Formula, Symmetry, Method, Volume per atom [Å3/atom]
Mg3Ga2O4, R-3m, r²SCAN, 12
Li5N, P6/mmm, r²SCAN, 17